Computed values

hexagonal NbSiC2 (P63mc) by PBE => unit-cell parameter a 3.206 Å, c lattice constant 11.14 Å